{"formula": "RhAl", "sg": "Pm-3m", "case": "vacancy-mediated migration of vanadium, on Al's site, paired with a vacancy of Al", "xc": "r²SCAN", "QB(V, TS) from Bader charge analysis [e]": 1.16, "magnetic moment of V at the transition state [μB]": 1.86, "relaxation volume at the saddle point [Å³]": 2.7, "shortest V–Rh separation in the transition-state geometry [Å]": 2.35}
{"formula": "ZrSi2", "sg": "Cmcm", "case": "vanadium interstitial", "xc": "r²SCAN", "QTAIM atomic charge q(V) [e]": 0.42, "V magnetic moment [μB]": 0, "relaxation volume [Å³]": 18.3, "shortest V-Si interatomic distance [Å]": 2.28, "shortest V-Zr interatomic distance [Å]": 2.84}